Computed values

Ni/Si-terminated NiSi(111) with adsorbed SiI2 was studied in rev-vdW-DF2 (remark: this method missed its lab check on binding energies; the surface itself rearranges; a bond is so stretched that an adsorbate may be little more than its pieces; some starts fell apart, so it may be short-lived), where its harmonic free energy of adsorption at 10 Pa (200 °C) equals -1.38 eV, its harmonic free energy of adsorption at 10 Pa (300 °C) equals -1.11 eV and its harmonic free energy of adsorption at 10 Pa (400 °C) equals -0.84 eV.

SiCl4 adsorbed on hydroxylated rutile SnO2(110), with 4.7 terminal OH and 4.7 bridging OH per nm² (molecular adsorption, coverage 0.78 nm⁻²) was studied in RPA+rSE@PBEsol//r2SCAN+rVV10 (remark: not checked against measurements; depends on the slab's thickness), where its adsorption energy (negative if bound) equals -0.44 eV.

Within r2SCAN molecular dynamics, the N PKA in Si3N4 (β-Si3N4 structure, PKA off the threefold axes with 3 Si neighbors, 182-atom supercell, 0 K, recoil toward one neighbor at ~3° to that bond axis, 3° from the direction to a bonded neighbor, 90° from the c axis, impact parameter 0.1 Å with the Si atom 1.7 Å ahead, single trajectory, PKA energy 46.9 eV) is found to have a kinetic energy of the struck atom (at 2.66 fs) of 27.48 eV, a kinetic energy of the struck atom (at 3.6 fs) of 9.65 eV, a kinetic energy of the struck atom (at 5.36 fs) of 2.11 eV, a kinetic energy of the struck atom (at 8.17 fs) of 9.60 eV, a kinetic energy of the struck atom (at 12.01 fs) of 11.90 eV and a kinetic energy of the struck atom (at 17.83 fs) of 8.84 eV.

the dissociation of Mo(CH3C(CH2)(CH3)N)* into Mo* and CH3C(CH2)(CH3)N* on Si-terminated Mo5Si3(110) was studied in rev-vdW-DF2 (remark: this method missed its lab check), where its activation barrier from the adsorbed reactant equals 0.94 eV.

Within CCSD(T)//ωB97X-D3(BJ), the gas-phase ion-pair formation e⁻ + Nb(O)Me → NbO⁺ + CH3⁻ + e⁻ (remark: not checked against measurements; some of this molecule's thresholds have a large triples correction) is found to have a thermochemical threshold energy at 0 K of 9.68 eV.

a free-standing HfO2 slab (parent phase: tetragonal P42/nmc, orientation: (101), cation layers: 6) (indexed on a 3.6 × 3.6 × 5.2 Å cell, bare, doped with 1 La for Hf and 1 F for O per 45 Å² cell, dopants in the second cation layer) was studied in PBEsol on r2SCAN+rVV10 geometries (remark: the same calculation in r2SCAN+rVV10 missed its lab check; the doped film is only metastable; the doped film is only metastable with the dopants in the middle), where its segregation energy from the film's middle (negative if favorable) equals -0.510 eV per La.

Ru(CH3C(O)CHC(CH2)O)(acac)(CO)2 adsorbed on Ru(0001) (acac: acetylacetonate) was studied in optB88-vdW//rev-vdW-DF2 (remark: the same calculation in rev-vdW-DF2 missed its lab check), where its formation energy (against Ru(s), CH4(g), H2O(g) and H2(g)) equals 10.05 eV.

Ru diffusion by exchange with a vacancy in tetragonal TiAlN2 in I41/amd, No. 141 (ordered alloy, substitutional on the N site, paired with a N vacancy) was studied in r2SCAN meta-GGA, where its Bader charge of Ru (in the lowest state) equals -2.39 e, its magnetic moment of Ru (in the lowest state) equals 0.0 μB, its relaxation volume (in the lowest state) equals 17.0 Å³, its shortest Ru-Al distance (in the lowest state) equals 2.16 Å, its shortest Ru-Ti distance (in the lowest state) equals 2.20 Å and its shortest Ru-N distance (in the lowest state) equals 2.32 Å.

The reaction Sn* + 4 F* + 3 Hhfac(g) → Sn vacancy + SnF(hfac)3(g) + 3 HF(g) at a top Sn atom (originally bonded to 6 F) on SnF4 (001) surface (surface unit cell of 1.65 nm²) was studied in rev-vdW-DF2//r2SCAN+rVV10 (remark: r2SCAN+rVV10 missed its lab check on which materials etch), where its overall reaction energy per atom removed equals 3.08 eV.

the gas-phase reaction Ru(C6H6)(chd) + Si(O)(OSiH3)3 → Ru(cyclo[CH2CHCHCHCHCH])(C6H6) + Si(OH)(OSiH3)3 (second reactant: a molecular model of a non-bridging oxygen, which is an Si-O radical; surface modeled: silica; chd: 1,3-cyclohexadiene) was studied in ωB97X-D3(BJ), where its reaction entropy at 298 K and 1 bar equals -2.9 J/(mol K) and its zero-point contribution to the reaction enthalpy equals -5.2 kJ/mol.

a fully strained (unrelaxed in-plane) epitaxial Rh layer on Mo(100) was studied in DFT (PBEsol) (remark: the same calculation in r2SCAN+rVV10 missed its lab check on wetting; a stack has a lower form in a 2×2 cell), where its energy per atom to add monolayer 2 from the unstrained bulk metal equals 0.42 eV and its energy per atom to add monolayer 3 from the unstrained bulk metal equals 0.35 eV.

Within ωB97X-D3(BJ), gaseous SiCl3(Me-amd) (name: trichloro(N,N'-dimethylacetamidinato)silane) is found to have a shortest Si-Cl distance (center to ligand) of 2.068 Å, a longest Si-Cl distance (center to ligand) of 2.111 Å, a shortest Si-N distance (center to ligand) of 1.794 Å, a longest Si-N distance (center to ligand) of 1.962 Å, a smallest Cl-Si-Cl angle of 97 degrees and a largest Cl-Si-Cl angle of 115 degrees.

Within r2SCAN meta-GGA, an In atom (bonded to 6 O at 2.14 to 2.28 Å) in amorphous multicomponent oxide with In, Ga and Zn cations in a mole ratio of 3:1:1 (defect-free, melt-quenched sample 2) (remark: such values missed their lab check, which had only other elements; a learned potential made the glass) is found to have a quadrupole coupling C_Q of ¹¹⁵In of -176 MHz and a field-gradient asymmetry η of 0.17.

Within HSE06 hybrid DFT, vacancy-compensated Na-doped wurtzite Zn0.67Mg0.33O (Na on 4.17% of cation sites, vacancies on 2.08% of O sites) (stress-free, Zn30Mg16Na2O47 SQS supercell, one configuration) (remark: not checked against measurements) is found to have an electromechanical coupling kt² of 13.3 %.

P on Si's site next to interstitial H in alpha-quartz SiO2 in P3221 (charge -1, spin 1/2, about C1 symmetry, nucleus: O with 1 Si at 1.59 Å and 1 P at 1.77 Å, 1.77 Å from the atom with the most spin) was studied in r2SCAN on HSE06 geometries (remark: this charge is never the stable one), where its quadrupole coupling eQVzz/h of ¹⁷O equals -6.61 MHz and its net spin on the atom (in its Voronoi cell) equals 0.098 electrons.

Within HSE06 hybrid DFT, an O vacancy with added N near the interface of amorphous Al2O3 on amorphous InGa3Zn2O8 (0.8 Å into the amorphous InGa3Zn2O8 from interface 2) (remark: one site in one model) is found to have a net spin moment (charge state +4) of 1 μB, a length of the N atom's shortest bond, to O (charge state +4) of 1.136 Å, an intrinsic atomic orbital (IAO) charge of the N atom (charge state +4) of 0.18 e and a largest Hirshfeld spin of one atom, on N (charge state +4) of 0.47 μB.

Within optB88-vdW//r2SCAN+rVV10, the reaction O-H* + Mo(PhEt)2 → O-Mo(PhEt)(PhEt·H)* (Mo(PhEt)2 = bis(ethylbenzene)molybdenum) at a full inhibitor layer of bis(dimethylamino)dimethylsilane (bound by SiMe2(NMe2)2 + H* → SiC4H12N* + C2H7N; 1.8 per nm²), less one molecule per cell, on a-Al2O3 with a surface OH coverage of 7.2 per nm² (1.11 nm² surface unit cell) (remark: not checked against measurements; one patch of a glass that a learned potential made; the slab has a lower form) is found to have a reaction energy (from the separated reactants to the adsorbed products) of -0.63 eV.

An In atom (neighbours O at 2.09, 2.15, 2.21 and 2.32 Å; nearest metal Ga at 3.00 Å; 2.01 Å from the defect) with the most spin in its sphere at an O vacancy (charge +1; the missing O was bonded to 2 In and 1 Ga; nearest metals In at 2.0 Å, In at 2.2 Å, Ga at 2.8 Å, Zn at 3.8 Å and Zn at 4.0 Å) in reduced-density amorphous InGaZnO4 (ρ = 5.53 g cm⁻³) was studied in r2SCAN meta-GGA (remark: a learned potential made the glass; this form is never the stable one in HSE06), where its net s spin on the atom (in its PAW sphere) equals 0.116 electrons, its net p spin on the atom (in its PAW sphere) equals 0.078 electrons and its net d spin on the atom (in its PAW sphere) equals 0.006 electrons.

the gas-phase dissociative ionization e⁻ + InMe2(nPr) → InMe2⁺ + nPr + 2 e⁻ was studied in PBE0-D3(BJ)//ωB97X-D3(BJ) (remark: not checked against measurements), where its thermochemical threshold energy at 0 K equals 8.21 eV.

Within optB88-vdW//rev-vdW-DF2, the elementary step Ta(NH)Cl3(ad) → TaCl3(ad) + NH(ad) on ε-TaN(10-11) terminated by N atoms (remark: this method puts whole depositions too far uphill) is found to have a reaction energy (each species adsorbed separately) of -0.04 eV.

Substitutional Be on the Ge site (BeGe) in zinc blende Ge0.5Si0.5 in F-43m, No. 216 (modeled as ordered, q = -2 defects at 1E20/cm³, no phonon scattering by electrons or holes) was studied in HSE06 (partly with r2SCAN force constants) + T-matrix and Boltzmann transport (remark: the same calculation in r2SCAN missed its lab check on dopants that give free carriers; from a small supercell, whose images affect the defect strongly; the real, disordered material conducts heat much less well), where its reduction of the lattice thermal conductivity at 300 K equals 38 % and its added thermal resistivity at 300 K equals 4.7 m K/kW.

An ordered monolayer of the amine C6H7N (R-NH2 → RNH2*, R = phenyl) on bare monoclinic HfO2(-111) (4.58 molecules per nm², 2 per cell) was studied in r2SCAN+rVV10 on rev-vdW-DF2 geometries (remark: this kind of calculation missed its lab check; such changes were mostly too negative; protons moved, so the layer isn't quite the equation's product), where its change in work function on coating (the step in the vacuum level, with no band bending) equals -1.20 eV.

Within r2SCAN-D4//ωB97X-D3(BJ), the reaction HfFCl3(g) → HfCl3(g) + F(g) (remark: not checked against measurements) is found to have a bond dissociation energy at 0 K of 6.86 eV.

TiO2:Y,H (rutile, 1 Y_Ti + 1 H_i in 16 f.u.) (minimum-energy configuration among those tried, relaxed to σ = 0, SG P1, ideal rutile axes a ≤ b, one domain, 0 K, constant strain) was studied in r2SCAN+rVV10 with PBEsol's Born charges and ε∞ (remark: this method missed its lab check; the rutile cell can't hold a distortion that may lower it; seems to include a switch that may be irreversible; the cell is polar, so this may be a frozen ferroelectric's response; undoped rutile TiO2 comes out much too soft), where its permittivity between fields of ±1 MV/cm (along c) equals 271, its polarization induced by 1 MV/cm (along c, in the stiffer sense) equals 17.13 μC/cm², its energy density stored at 1 MV/cm (along c, in the stiffer sense) equals 7.63 J/cm³, its polarization induced by 1 MV/cm (along c, in the softer sense) equals 30.62 μC/cm² and its energy density stored at 1 MV/cm (along c, in the softer sense) equals 11.80 J/cm³.